Computed values

[r2SCAN on HSE06 geometries] aluminum nitride, manganese substitutional on aluminum, charge -1, spin 5/2, about C3v symmetry, nucleus: Al with 4 N at 1.89 Å, 4.99 Å from the atom with the most spin: e²qQ/h of ²⁷Al = 0.64 MHz, Voronoi spin population of the atom = 0.003 electrons
[DD-PBE0 on HSE06 geometries] theta-Al2O3 (space group C2/m), F on O's site next to N on O's site, charge +1, spin 1/2, on the O site with 3 Al at a mean 1.83 Å and the O site with 3 Al at a mean 1.79 Å, about C1 symmetry, nucleus: Al with 3 O at 1.75 to 1.79 Å and 1 N at 1.83 Å, 1.83 Å from the atom with the most spin: e²qQ/h of ²⁷Al = 5.25 MHz, Voronoi spin population of the atom = 0.004 electrons